First-principles data

| formula | symmetry | case | experimental value | functional | result |
|---|---|---|---|---|---|
| PdGeSe | P213 | - | - | r²SCAN+rVV10 | volume 18.5 Å3/atom |
| Gd2O2Te | I4/mmm | - | - | DFT-HSE06 | computed bandgap 2.00 eV |
| SrIrGe3 | I4mm | - | - | DFT-r2SCAN | bulk modulus B0 95 GPa |
| MgCu2-type BaRh2 | - | (311) surface | - | DFT-r2SCAN | work function Φ 2.68 eV |
| Ti6CN | P-31c | - | - | DFT-r2SCAN | computed bandgap 0.00 eV |
| Rb2Zn3O4 | C2/c | - | - | DFT-r2SCAN | r2SCAN high-frequency relative permittivity 3.60 |
| Li2CdI4 | I-42m | - | - | r²SCAN+rVV10 | crystal density 4.21 g/cm³; energy relative to competing phases 17 meV/atom; E_coh 2.55 eV per atom |
| SnVO4 | P-421m | - | - | r²SCAN+U | shear modulus 115 GPa; Young's modulus of elasticity 297 GPa |
| Na3AgS2 | R-3c | (11-20) surface | - | DFT-r2SCAN | ionization energy 3.99 eV |
| Ca3Al2O6 | I4/mmm | - | Ca3Al2O6 (Pa-3): density = 3.03 g/cm³ | DFT-r2SCAN | crystal density 3.56 g/cm³; energy relative to competing phases 42 meV/atom; E_coh 6.02 eV per atom |
| CsPd2Sb | Pmmn | - | - | r²SCAN+rVV10 | transparency bandwidth above the lowest plasmon energy 0.00 eV; bandwidth of hyperbolic dispersion 1.69 eV; chroma C* 8; CIE 1976 lightness (L*) 67; a* value 7; yellowness (b*) -5 |
| TcFe6Ge | Cmmm | (021) surface | - | DFT-r2SCAN | surface energy σ 2.08 J m⁻² |